{"formula": "orthorhombic RuFeZn4", "sg": "Pmmm", "xc": "LDA", "remark": "doubtful", "magnetocrystalline anisotropy (positive for an easy axis) [meV/atom]": -0.130, "magnetocrystalline anisotropy per volume (positive for an easy axis) [MJ/m³]": -1.679}
{"formula": "tetragonal MnPtCu2", "sg": "P4/mmm", "case": "at 7.5 GPa", "xc": "LDA", "remark": "doubtful", "magnetocrystalline anisotropy (positive for an easy axis) [meV/atom]": -0.250, "magnetocrystalline anisotropy per volume (positive for an easy axis) [MJ/m³]": -3.329}
{"formula": "trigonal RuIrCo", "sg": "P3m1", "case": "at 4 GPa", "xc": "PBEsol", "remark": "doubtful", "magnetocrystalline anisotropy (positive for an easy axis) [meV/atom]": 0.203, "magnetocrystalline anisotropy per volume (positive for an easy axis) [MJ/m³]": 2.585}
{"formula": "tetragonal ZrMnPt2", "sg": "P4/mmm", "xc": "WC", "remark": "doubtful", "magnetocrystalline anisotropy (positive for an easy axis) [meV/atom]": 0.300, "magnetocrystalline anisotropy per volume (positive for an easy axis) [MJ/m³]": 3.086}
{"formula": "tetragonal FePt6Hg", "sg": "P4/mmm", "xc": "PBEsol", "remark": "doubtful", "magnetocrystalline anisotropy (positive for an easy axis) [meV/atom]": -0.003, "magnetocrystalline anisotropy per volume (positive for an easy axis) [MJ/m³]": -0.028}
{"formula": "tetragonal FeIr2Zn", "sg": "P4/mmm", "xc": "PBEsol", "remark": "doubtful", "magnetocrystalline anisotropy (positive for an easy axis) [meV/atom]": 0.167, "magnetocrystalline anisotropy per volume (positive for an easy axis) [MJ/m³]": 2.035}
{"formula": "Rh5Co", "sg": "P-3m1", "case": "+0.5% biaxial strain in the (0001) plane", "xc": "PBEsol", "remark": "doubtful", "magnetocrystalline anisotropy (positive for an easy axis) [meV/atom]": 0.019}
{"formula": "tetragonal LiMnBi", "sg": "P4/nmm", "xc": "PBEsol", "remark": "not the ground state; doubtful", "magnetocrystalline anisotropy (positive for an easy axis) [meV/atom]": 0.808, "magnetocrystalline anisotropy per volume (positive for an easy axis) [MJ/m³]": 5.654}
{"formula": "orthorhombic VIrCoNi", "sg": "Pmmm", "xc": "PBEsol", "remark": "doubtful", "magnetocrystalline anisotropy (positive for an easy axis) [meV/atom]": -0.047, "magnetocrystalline anisotropy per volume (positive for an easy axis) [MJ/m³]": -0.647}
{"formula": "tetragonal MnPt3Ni4", "sg": "P4/mmm", "case": "-1% biaxial strain in the (001) plane", "xc": "LDA", "remark": "not the ground state; doubtful", "magnetocrystalline anisotropy (positive for an easy axis) [meV/atom]": 0.138, "magnetocrystalline anisotropy per volume (positive for an easy axis) [MJ/m³]": 1.849, "orbital moment of the most magnetic element [μB]": 0.007, "energy relative to the unstrained cell [meV/atom]": -4.074, "mean in-plane stress, positive in tension [GPa]": 1.269}
{"formula": "tetragonal MnPt6In", "sg": "P4/mmm", "xc": "PBEsol", "remark": "doubtful", "magnetocrystalline anisotropy (positive for an easy axis) [meV/atom]": -0.029, "magnetocrystalline anisotropy per volume (positive for an easy axis) [MJ/m³]": -0.310}
{"formula": "FeS", "sg": "P-6m2", "case": "at 3 GPa", "xc": "PBEsol", "remark": "not the ground state; doubtful", "magnetocrystalline anisotropy (positive for an easy axis) [meV/atom]": 0.298, "magnetocrystalline anisotropy per volume (positive for an easy axis) [MJ/m³]": 3.864, "expt.": "FeS (NiAs type, P63/mmc) at ambient pressure: magnetic anisotropy constant = 0.01 MJ/m³"}